First-principles data

Formula; System; Functional; Remark; Result
otherwise hydrogen-terminated Si(110) surface; reaction B2H6(g) → BH3* + BH3(g) (dissociative adsorption) at two bonded surface atoms (bare Ge and bare Ge), lateral cell area of 1.25 nm²; r2SCAN+rVV10; the saddle covers only part of the step; "ΔE_ZPE of the intrinsic activation barrier (adsorbed state → TS) -0.09 eV; ZPE(TS) − ZPE(separated reactants) -0.07 eV"
Si(001)-(2×1):H with one C atom in the nearest like top-layer position not directly bonded to the reaction site, which is itself not part of the H coverage; reaction Cl* + H* → HCl(g) (recombinative desorption) at the two atoms of one dimer (Si-Cl and Si-H), lateral cell area of 2.36 nm²; r2SCAN+rVV10; the saddle may be that of another motion; zero-point correction to the activation barrier -0.06 eV
Si(110), with one H on each top Si atom; reaction Si-H* + SiMe3(NMe2) → Si-SiMe3* + HNMe2 (ligand exchange on a hydrogen-ended surface), 1.25 nm² cell; r2SCAN+rVV10; -; "ΔE_ZPE of the intrinsic activation barrier (adsorbed state → TS) 0.10 eV; ZPE(TS) − ZPE(separated reactants) 0.10 eV; ZPE shift of the initial-state adsorption energy (before reaction) 0.00 eV; ΔZPE of reaction (separated reactants → separated products) 0.11 eV"
α-cristobalite SiO2(101) terminated by 4.9 non-geminal single silanol groups per nm²; reaction O-H* + InMe3 → O-InMe2* + CH4 (first ligand exchange), lateral cell area of 1.63 nm²; r2SCAN+rVV10; -; "ΔE_ZPE of the intrinsic activation barrier (adsorbed state → TS) -0.09 eV; ZPE(TS) − ZPE(separated reactants) -0.05 eV; ZPE shift of the initial-state adsorption energy (before reaction) 0.04 eV; ΔZPE of reaction (separated reactants → separated products) 0.04 eV"